Y4Si3Se [I4/mmm] by r2SCAN => mean atomic volume 24.7 Å³/atom
NiGeSb [P2_1/c] by r2SCAN+rVV10 => theoretical density 7.88 g/cm^3, energy relative to competing phases 43 meV atom⁻¹, cohesive energy 4.08 eV per atom, density of states at the Fermi energy 0.17 per eV per atom